First-principles data

DFT (PBEsol) predicts that germanium diphosphide (space group #205) has a mean atomic volume of 17.4 Å³ per atom.
PET-OMAD-S (machine-learned potential) predicts that In3Ga4BAs8 (space group P3m1) has a mean atomic volume of 23.6 Å³ per atom.
r2SCAN meta-GGA gives Al₆NiIrCu₄ (space group #99) a mean atomic volume of 12.8 Å³ per atom.
EAM (force field) gives CuAlPt₂W₂ (space group #11) ((001) biaxial strain, ε = -1%) a mean atomic volume of 15.2 Å³ per atom.
PET-MAD-S 1.6 (machine-learned potential) predicts that Cu2MgCl4 (space group Aem2) has a mean atomic volume of 22.3 Å³ per atom.
PET-OMat-S (machine-learned potential) predicts that GaAg₄ (space group #121) has a mean atomic volume of 19.2 Å³ per atom.
EAM (force field) gives CuPd₂Zr (space group #139) ((110) biaxial strain, ε = -4.5%) (remark: doubtful: it relaxed to a cell whose proportions differ from the given one's by over 8%) a mean atomic volume of 15.5 Å³ per atom.
PET-OMat-S (machine-learned potential) gives AlInGaScN₄ (space group #6) a mean atomic volume of 13.1 Å³ per atom.
DFT (PBEsol) predicts that SmAsSe (space group #129) has a mean atomic volume of 22.4 Å³ per atom.
r2SCAN meta-GGA gives Li4Zn3 (space group R-3m) (started as C2/m) a mean atomic volume of 14.5 Å³ per atom.
rVV10 gives C₈H₁₈N₂Te₄ (space group #12) a mean atomic volume of 13.4 Å³ per atom.
MACE-MPA-0 (machine-learned potential) gives PdFeS₂ (space group #187) (under uniaxial strain of -2% in the [0001] direction) a mean atomic volume of 15.3 Å³ per atom.
PET-MAD-S 1.6 (machine-learned potential) gives Pb3Zn2STe4 (space group R3m) a mean atomic volume of 30.6 Å³ per atom.
r2SCAN+D3(BJ) gives C₆H₂B₂F₂Se₄ (space group #2) a mean atomic volume of 15.9 Å³ per atom.
DFT (PBEsol) gives La₂SbTe (space group #74) a mean atomic volume of 33.1 Å³ per atom.
DFT (PBEsol) predicts that Zr₃YN₄ (space group #194) has a mean atomic volume of 12.3 Å³ per atom.